Task: estimate the LAK on r2SCAN geometries result for an O atom (neighbours Ga at 1.85 Å (which has 4 O), Ga at 1.93 Å (4 O), Zn at 1.97 Å (4 O); 3.58 Å from the defect) at an O vacancy holding one H (charge -1; as H on metal; the missing O was bonded to 2 In and 1 Ga; nearest metals Ga at 1.8 Å, In at 1.8 Å, In at 2.0 Å, Ga at 3.2 Å and Ga at 3.2 Å) in amorphous phase of In-Ga-Zn-O with 1:3:2 cation stoichiometry (remark: such values missed their lab check; a learned potential made the glass; it may ionize in a larger cell; metals trap two of the electrons, and in HSE06 such forms are almost never as stable as charge +1).
Answer: ¹⁷O quadrupole coupling constant (C_Q) 4.47 MHz and asymmetry parameter η of the electric field gradient tensor 0.47

Task: estimate the r2SCAN+rVV10 result for the etch step (*Si)2(*SiF)SiF + H(g) → (*Si)2SiHF + *SiF• (H• breaking the Si-Si dimer bond) on (2×1)-reconstructed Si(100) carrying one F on every dimer atom (1.18 nm² slab cell).
Answer: d(Si–H) of the new bond in the product 1.48 Å

Q: What does rev-vdW-DF2 give for atomic B adsorbed on Ni-terminated δ-Ni2Si(100) (axes b < a < c)?
A: The shortest interfacial B–Ni bond, adsorbate B to surface Ni is 1.92 Å and the shortest interfacial B–Si bond, adsorbate B to surface Si is 2.10 Å.

Q: What does HSE06 give for a Si-site vacancy in sinoite (disilicon dinitride oxide) (M_tot = 0 μ_B at q = 0, M_tot = 1 μ_B at q = -1, metastable state at q = 0) (remark: one charge is never the lowest (negative U))?
A: The acceptor ionization energy (0/−) is 0.98 eV and the E_CBM - E(0/−) is 5.62 eV.

Q: What does rev-vdW-DF2//r2SCAN+rVV10 give for the reaction Mo(cht)(CO)3 → Mo(cht)(CO)2* + CO* (Mo(cht)(CO)3 = tricarbonyl(cycloheptatriene)molybdenum) at a full inhibitor layer of aniline (bound by aniline → C6H6N* + ½ H2; 2.6 per nm²), less one molecule per cell, on clean Mo(110) (in-plane cell area 1.54 nm²) (remark: not checked against measurements)?
A: The energy of the adsorbed products relative to the separated reactants is -3.68 eV.

Task: estimate the LAK on r2SCAN geometries result for a Ga atom (bonded to 4 O; 3.78 Å from the defect) at an O vacancy holding one H (charge +1; as H on metal; the missing O was bonded to 2 In, 1 Ga and 1 Zn; nearest metals Ga at 1.8 Å, In at 2.2 Å, In at 2.3 Å, Zn at 2.4 Å and In at 3.6 Å) in amorphous InGaZnO4 (cooled at 270 K/ps) (remark: such values missed their lab check; a learned potential made the glass).
Answer: ⁷¹Ga NMR quadrupolar coupling parameter C_Q 12.3 MHz

Task: estimate the RPBE//rev-vdW-DF2 result for the reaction ScCp2Cl(g) + 4 AlH3(N(CH3)3)(g) → Al3Sc(s) + AlCl(g) + 2 CpH(g) + 4 N(CH3)3(g) + 5 H2(g) (remark: this method missed its lab check, putting depositions too far uphill).
Answer: ΔE_elec of reaction 1.61 eV, reaction free energy ΔG(T = 200 °C, p_i = 1 bar for each gas) -2.80 eV, reaction free energy ΔG(T = 300 °C, p_i = 1 bar for each gas) -3.68 eV and reaction free energy ΔG(T = 400 °C, p_i = 1 bar for each gas) -4.55 eV

Task: estimate the r2SCAN result for AlN (space group P63mc) (wurtzite structure, in tension along [10-11], other stresses relaxed).
Answer: volumetric strain at a tensile strain of 15% 7.9 %, volumetric strain at a tensile strain of 17.5% 9.1 %, volumetric strain at a tensile strain of 20% 10.4 %, volumetric strain at a tensile strain of 20.6% 10.7 %, volumetric strain at a tensile strain of 21.2% 11.2 % and volumetric strain at a tensile strain of 21.9% 11.5 %

Task: estimate the rev-vdW-DF2 result for BHN(C(CH3)(NCH3))(CH3) adsorbed on Ru(0001) (remark: this method missed its lab check).
Answer: ΔE_f [BH3(g)/NH3(g)/CH4(g)/H2(g) reference] 0.11 eV

Task: estimate the r2SCAN+rVV10 result for the reaction [C6H5S]* + Ru(tmm)(CO)3 → [C6H5S]Ru(tmm)(CO)2* + CO (Ru(tmm)(CO)3 = tricarbonyl(trimethylenemethane)ruthenium) at a full inhibitor layer of benzenethiol (bound by PhSH + NH2* → C6H5S* + NH3; 3.4 per nm²), less one molecule per cell, on amorphous Si3N4 with 4.3 NH2 and 4.3 NH per 100 Å² of surface (in-plane cell area 1.16 nm²) (remark: not checked against measurements; its edge-sharing tetrahedra may be unusually reactive; one patch of a glass that a learned potential made; the slab has a lower form).
Answer: energy of the adsorbed products relative to the separated reactants 1.58 eV and overall reaction energy, separated reactants to separated products 1.58 eV

Q: What does r2SCAN on r2SCAN+rVV10 geometries give for a surface O atom (bonded to Si, and to Hf of the adsorbate; 0.3 Å below the adsorbate-free surface's top heavy atom) beside the adsorbed product of the step O-Hf(NEtMe)3* → O-Hf(NEtMe)(NMeCHMe)* + HNEtMe (earlier: Hf(NEtMe)4 binds at O-H and loses NEtMe as HNEtMe) on α-cristobalite SiO2(101) surface with 4.9 single silanol groups per nm² (θ = 0.61 nm⁻²) (remark: the product may have lower forms)?
A: The initial-state Bader charge of O (no core hole) is -1.50 e and the Bader charge of O with the core hole (hole charge included) is -0.84 e.

Q: What does r2SCAN give for 4H-SiC (space group P6₃mc) with 1.56% of the C atoms replaced by As (7.6×10²⁰ cm⁻³) (periodic array of neutral dopants, site beside 4 Si (hexagonal), at the undoped r2SCAN lattice, site symmetry 3m) (remark: not checked against measurements; another form is close in energy, and other methods may prefer it)?
A: The Δc/c upon cell relaxation is 0.402 %, the lattice strain perpendicular to the c axis upon cell relaxation is 0.387 %, the dopant-induced linear strain normalized to dopant density is 5.18 Å3 and the theoretical ΔE_g from dopant-induced strain only is 0.000 eV.

Task: estimate the rev-vdW-DF2 result for the band of the symmetric Si-C stretch of CH3 bonded to Si (one mode per cell) at the reacting site after the step O-H* + SiMe3Cl → O-SiMe3* + HCl on OH-covered monoclinic HfO2(-111) (2.3 terminal OH nm⁻², 2.3 bridging OH nm⁻²) (1.3 nm² per periodic cell) (remark: such values missed their lab check in r2SCAN+rVV10; the product may have lower forms).
Answer: harmonic vibrational wavenumber ν̃ 603 1/cm

Q: What does r2SCAN-D4/SMD//B3LYP-D4 give for the aqueous oxidation of the Si-Si bond of SiH2(OH)-SiH2BH3⁻ (a cluster model of boron-doped silicon) by peracetic acid (with 3 extra water molecules treated explicitly, 1 mol L⁻¹ etchant, oxidation via a multistep mechanism) (remark: this method missed its lab check)?
A: The activation free energy at 25 °C (largest rise from the reactants or any earlier minimum) is 82.6 kJ mol⁻¹ and the log10 of the Eyring rate constant per bond (s⁻¹) at 25 °C and 1 M etchant is -1.7.

Task: estimate the HSE06-D3(BJ)//r2SCAN+rVV10 result for the etch step *SnF + HCl(g) → *SnF-Cl + H (on 1 F) (HCl splitting its H-Cl bond) on fluorinated (110) surface of rutile SnO2 carrying 4.7 F/nm² in terminal positions and 4.7 F/nm² in bridging positions (1.29 nm² slab cell) (remark: not checked against measurements; other bonds change too; sensitive to the slab's thickness; the product isn't quite the equation's).
Answer: E_b,rev 0.65 eV

Task: estimate the transition-state theory on rev-vdW-DF2//r2SCAN+rVV10 result for the reaction [C4H8O]H* + MoO2Cl2 → [C4H8O]MoO2Cl* + HCl at a full inhibitor layer of butanal (bound by butanal + H* → C4H9O*; 3.0 per nm²) on monoclinic ZrO2(-111), hydroxylated (4.5 bridging OH per nm²) (1.33 nm² supercell, gas pressure 10 Pa) (remark: not checked against measurements; with estimated vibrations).
Answer: Arrhenius activation energy E_a with the adsorbed state as initial state, T = 400 °C 0.26 eV, log k (base 10, k in s⁻¹) for the surface reaction from the adsorbed state at 400 °C 11.2, lg(k_rev/s⁻¹), T = 400 °C 8.4 and base-10 logarithm of the reactive sticking coefficient, 400 °C -0.1